Formula; Space group; Case; Method; Result
ScZr3O; R-3m; W substituting for Zr, 1 in 21; DFT (r2SCAN); substitution energy E_sub 2.11 eV
HgI2; -; cadmium dopant on a mercury site (Cd_Hg) in a sheet, 1 in 8; DFT (r2SCAN); E_vac − E_CBM 4.35 eV